Computed values

According to DFT (PBEsol), the (11-20) surface of TiTaC2 (R-3m) (4.6 Å film) has a surface energy of 4.0 J/m2.
According to PBE+D3(BJ), a freestanding sheet of monoclinic BiInSe$_3$ (C2/m, no. 12) (number of layers: 1) has a cleavage energy of 0.4 J/m2.
At the DFT-LDA level, the (0 0 1) surface plane of orthorhombic CoB (Pnma, no. 62) (slab thickness = 3.9 Å) (remark: doubtful: it includes the strain energy of another functional's geometry) shows a surface energy of 3.7 J/m2.
At the DFT (PBE) level, the (001) surface of MoSBr (F-43m) (5.0 Å film) shows a mean distance to the nearest neighbour of 2.462 Å, a distance between the film's outermost nuclei of 2.798 Å and a shortest distance between two atoms of 2.336 Å.
According to DFT (PBE), the (0 0 1) surface plane of tetragonal PtCu$_2$ (I4/mmm, no. 139) (slab thickness = 19.6 Å) has a density of states within about 0.2 eV of the Fermi level of 0.396 states/eV per atom.
At the DFT (PBEsol) level, the (10$\bar{1}$0) surface plane of 2H-AlP (slab thickness = 10.0 Å) shows a surface energy of 0.9 J/m2.
At the DFT-LDA level, the (1 0 0) surface plane of FeB-type TiSi (Pnma, no. 62) (slab thickness = 12.9 Å) shows a density of states within about 0.2 eV of the Fermi level of 0.527 states/eV per atom.
According to PBE0@PBE, hexagonal La$_2$O$_3$ has a theoretical widest gap near the Fermi level of 6.354 eV and a theoretical gap between filled and empty levels of 6.354 eV. Experiment gives it a band gap of 5.7 eV.
According to MACE-MPA-0+D3(BJ) (machine-learned potential), a neutral Ga vacancy in InGaAl2O6 (R3) (40-atom cell, from the pure elements) has a formation energy of 8.2 eV.
At the PBE+D3(BJ) level, a sheet of FePSe3 (R-3) (2 layers) (remark: doubtful: the gap is so narrow that the bands may be crossed or inverted) shows a theoretical band gap of 0.1 eV. Experimentally, bulk FePSe3 (rhombohedral, R-3) has an optical gap of 1.3 eV.
According to SCAN, the (110) surface of Si2N2O (Cmc21) (18.9 Å film) (remark: doubtful: it includes the strain energy of another functional's geometry) has a surface energy of 2.1 J/m2.
According to DFT (PBEsol), a neutral missing P atom (site 2 of 2) in tetragonal In$_4$P$_3$Sb (I$\bar{4}$2m, no. 121) (cell size N$_{atoms}$ = 32) has a mean outward shift of the defect site's first shell of neighbours of -0.137 Å and a largest shift of a host atom of 0.798 Å.